Calculated properties

HSE06 ΔSCF on r2SCAN geometries run on amorphous InGaZnO4 of low density (4.75 g/cm³), O atom (neighbours Ga at 1.84 Å (which has 3 O), Ga at 1.87 Å (4 O), In at 2.34 Å (5 O); 2.59 Å from the defect) at an O vacancy holding two H (charge 0; as two H on metals; the missing O was bonded to 2 In, 1 Ga and 1 Zn; nearest metals In at 2.0 Å, Ga at 2.3 Å, In at 2.5 Å, Zn at 2.5 Å and Zn at 3.4 Å) (remark: not checked against measurements; a learned potential made the glass) finished: O 1s BE shift vs. mean O BE of the defect-free film = 0.10 eV
HSE06 ΔSCF on r2SCAN+rVV10 geometries run on a-SiO₂ (4.1 Si-CH₃/nm²), O atom (in CO2; bonded to C) of reacted CO2 (turned into C2H3O2 (with CH3 from the slab, on Si)), coverage 0.69 per nm² (remark: not checked against measurements; one small patch, and a learned potential made the glass; other products may be lower) finished: chemical shift ΔEb of the oxygen 1s binding energy relative to oxygen bonded to carbon in CO₂ vapour = -4.48 eV